Computed values

When FeAlB (Cmcm) (double counting: fixed, bands: pbesol, kelvin: 600) is calculated with PBEsol+DMFT at 600 K with a fixed double counting, paramagnetic, the Eg (DMFT, paramagnetic) is 0.0 eV, the m*/m_band (DMFT) is 2.35, the coefficient of the T-linear electronic heat capacity per formula unit in DMFT is 19.6 mJ/(mol K²), the largest long-time local moment (z component, paramagnetic DMFT) is 0.79 μB and the max. local √⟨m_z²⟩ (DMFT) is 1.80 μB.
We ran r2SCAN on BIr5NiScSn (Imm2) and found that its largest local moment is 0.68 μB, its Js is 0.10 T, its abs(P(EF)) is 1 % and its E(lowest non-FM order) − E(FM) is 44.5 meV per magnetic atom.
We ran r²SCAN+rVV10 on AsIr2O5 (Pnma) and found that its atomic volume is 11.3 Å3/atom.
When perovskite O3TiY is calculated with r²SCAN+U, the formation energy from the elements is -3.60 eV atom⁻¹.